crystal & case & functional & remark & energy change on moving the solute from a substitutional site in bulk CoSi$_2$ to the most stable segregation site [eV] \\
\hline
magnesium substituted for silicon at the coincidence interface between silicon-terminated CoSi$_2$(111) and beta-Si$_3$N$_4$(0001) & one solute atom per 0.49 nm², matched at 4:1 surface cells, rotated by 0°, Si3N4 strained by -1.2% and -1.2% & GGA-PBEsol & not checked against measurements; an idealized interface, with no sites tried inside the Si3N4; depends on the coverage, as the cell is narrow & -0.43 \\